crystal  case  functional  remark  result
hydrolytic cleavage of the Si–N bond of Si(NH2)2-NH in the cyclic silicon nitride cluster Si(NH2)2NH(SiH2NH) by aqueous acid (H3O⁺)  3 additional explicit water molecules, 1 M etchant, associative mechanism  ωB97M-V/SMD//B3LYP-D4  this method missed its lab check  electronic energy ΔE of the prereaction complex referenced to the free reactants -78.9 kJ/mol; electronic energy of the first transition state (Si-O bond formation) relative to the separated reactants -73.6 kJ/mol; electronic energy of intermediate 1 (adduct) referenced to the infinitely separated reactants -90.8 kJ/mol; electronic energy of TS2 (H transfer) relative to the separated reactants -86.4 kJ/mol; electronic energy of the adduct intermediate IM2 with respect to the separated reactants -87.8 kJ/mol; E_rel of TS3 (2 H transfers, electronic energy, zero at isolated reactants) -83.9 kJ/mol
F⁻ attack on a Ge(GeH3)(SiH3)(OH)-SiH3 cluster representing SiGe with Ge–Si bond rupture in aqueous medium  3 additional explicit water molecules, 1 M etchant, direct pathway without adduct formation  ωB97M-V/SMD//B3LYP-D4  this method missed its lab check  electronic energy ΔE of the prereaction complex referenced to the free reactants -43.8 kJ/mol; electronic energy ΔE of the intermediate (scissile bond broken, incoming group attached to the center) with respect to the free reactants 63.9 kJ/mol; electronic energy of TS2 (H transfer) relative to the separated reactants 87.5 kJ/mol; electronic energy ΔE of the product complex referenced to the free reactants -33.9 kJ/mol
Si-O bond-breaking step in PSG wet etching by aqueous HF2⁻ (cluster model SiF3-OPO(OH)2)  3 additional explicit water molecules, 1 M etchant, associative mechanism  ωB97M-V/SMD//B3LYP-D4  this method missed its lab check  electronic energy ΔE of the prereaction complex referenced to the free reactants -83.2 kJ/mol; electronic energy of the first saddle point (Si–O bond making with H transfer) relative to the separated-reactant asymptote -81.3 kJ/mol; electronic energy of intermediate 1 (adduct) referenced to the infinitely separated reactants -105.3 kJ/mol; electronic energy of TS2 (2 H transfers) relative to the separated reactants -96.8 kJ/mol; electronic energy of the adduct intermediate IM2 with respect to the separated reactants -116.5 kJ/mol; electronic energy of the third transition state relative to the separated reactants (Si-F forms and 3 H transfers) -101.1 kJ/mol
scission of the Si-N bond of Si(NH2)2(OH)-NHSiH3 (a Si3N4 model cluster) by H2F3⁻ in aqueous solution  3 additional explicit water molecules, 1 M etchant, associative mechanism  ωB97M-V/SMD//B3LYP-D4  this method missed its lab check  electronic energy ΔE of the prereaction complex referenced to the free reactants -78.0 kJ/mol; electronic energy of the first transition state (Si-F bond formation) relative to the separated reactants -65.5 kJ/mol; electronic energy of intermediate 1 (adduct) referenced to the infinitely separated reactants -126.6 kJ/mol; electronic energy of TS2 (2 H transfers) relative to the separated reactants -99.8 kJ/mol; electronic energy of the adduct intermediate IM2 with respect to the separated reactants -147.9 kJ/mol; ΔEel(TS3, Si–F formation) vs. separated reactants -105.6 kJ/mol